Computed values

additional O adatom on Mo(110) already carrying 9.1 O atoms/nm² (simulation cell of 1.75 nm² in the surface plane) was studied in rev-vdW-DF2, where its shortest O–Mo bond length between adsorbate and surface equals 2.00 Å.